Calculated properties

compound & space group & theory & result \\
\hline
Cu2Ga2Se3S & C2, #5 & GW (G₀W₀@r2SCAN) & quasiparticle weight at the valence band maximum 0.71; quasiparticle weight at the conduction band minimum 0.78 \\
Sc2Zr2SbAs & I4mm & DFT-r2SCAN & n(Sc 3d) per atom summed over filled states 1.9; occupied Sc 3d band center relative to the Fermi level -1.74 eV; n(Zr 4d) per atom summed over filled states 3.3; occupied Zr 4d band center relative to the Fermi level -1.75 eV; n(Sb 5s) per atom summed over filled states 1.5; occupied Sb 5s band center relative to the Fermi level -10.23 eV \\
LaMg2Co9 & R-3m, #166 & DFT-r2SCAN & ρ 7.17 g/cm^3 \\
BaSrCdBiAs & Cmc21, #36 & r2SCAN+rVV10 & bulk modulus B 37 GPa \\